DFT results

dried amorphous SiO2 substrate with exposed, strained silicon sites and 1.4 × 10¹⁴ free OH groups per cm², C atom (bonded to 2 H and 2 C; C-C 1.52 to 1.54 Å) of intact adsorbed BuPO3H2, at a coverage of 0.69/nm²; HSE06 ΔSCF on r2SCAN+rVV10 geometries (remark: not checked against measurements; one small patch, and a learned potential made the glass; the surface is metastable, as it has a lower form; at best metastable, as a reacted form is lower); core-level C 1s binding-energy shift (relative to C bonded to 2 H and 2 C in gaseous BuPO3H2, 1.52 and 1.53 Å from its heavy neighbours): 0.58 eV